{"formula": "the C40 NbSi2(0001) / 7 atomic planes of N-terminated rock-salt TiN(111) / C40 NbSi2(0001) junction", "case": "listed from the bottom up, matched at 3:7:3 surface cells, strained by up to 3.3%, each crystal's close-packed rows turned from the last one's by 17° then 17°", "xc": "r2SCAN", "remark": "an idealized interface", "net areal charge density σ_Bader of the lower NbSi2 [e/nm²]": 9.9, "total Bader net charge of the TiN divided by cross-sectional area [e/nm²]": -19.9, "upper-NbSi2 net Bader charge per unit area [e/nm²]": 9.9}